Q: What does PBEsol give for FeIr4Si2 (R-3m)?
A: The density is 15.19 g/cm³, the mean distance to the nearest neighbour is 2.446 Å, the lattice constant a is 4.065 Å and the mean distance from the Ir site to its first shell of neighbours is 2.631 Å.

Q: What does PBEsol give for Co4CP (Fddd)?
A: The density is 7.801 g/cm³, the mean distance to the nearest neighbour is 1.946 Å, the lattice constant a is 6.543 Å, the lattice constant b is 7.368 Å, the lattice constant c is 9.846 Å and the mean distance from the P site to its 6 nearest neighbours is 2.182 Å.